{"formula": "orthorhombic YRhGe (100)", "sg": "Pnma, #62", "case": "half a layer of Y termination above Rh", "xc": "r²SCAN", "WF [eV]": 3.6}
{"formula": "hexagonal WC", "sg": "P-6m2", "case": "(0001) surface, ending in half a plane of C over W", "xc": "r²SCAN", "WF [eV]": 6.0, "experiment": "WC (P-6m2): work function = 4.3 eV (approximate value)"}
{"formula": "hexagonal MoN₂ (101̄0)", "sg": "P6̄m2, #187", "case": "Mo termination above 2 N", "xc": "r²SCAN", "WF [eV]": 4.5}
{"formula": "LaMgSi2", "sg": "I41/amd", "case": "(101) surface, ending in La over Mg, La and Si", "xc": "r²SCAN", "WF [eV]": 3.3}
{"formula": "NiAs-type MnAs (0001)", "case": "half a layer of As termination above Mn", "xc": "r²SCAN", "WF [eV]": 5.0}
{"formula": "tetragonal PrNi₂Ge₂ (103)", "sg": "I4/mmm, #139", "case": "Ni termination above Ge", "xc": "r²SCAN", "WF [eV]": 4.0}
{"formula": "Mg3Ta2Al18", "sg": "Fd-3m", "case": "(111) surface, ending in Mg over 3 Al", "xc": "r²SCAN", "WF [eV]": 4.2}
{"formula": "Sc2Cr4Al3C3", "sg": "C2/c", "case": "(110) surface, ending in Sc over Al", "xc": "r²SCAN", "WF [eV]": 3.5}
{"formula": "orthorhombic Zr₄N (010)", "sg": "Cmce, #64", "case": "Zr termination above Zr and N", "xc": "r²SCAN", "WF [eV]": 3.4}
{"formula": "Ti4O5", "sg": "I4/m", "case": "(101) surface, ending in O over Ti", "xc": "r²SCAN", "WF [eV]": 3.0}
{"formula": "tetragonal BaNiSn₃ (001)", "sg": "I4mm, #107", "case": "Ba termination above Sn", "xc": "r²SCAN", "WF [eV]": 2.1}
{"formula": "tetragonal FeCo₃ (001)", "sg": "P4/mmm, #123", "case": "Fe termination above Co", "xc": "r²SCAN", "WF [eV]": 4.9}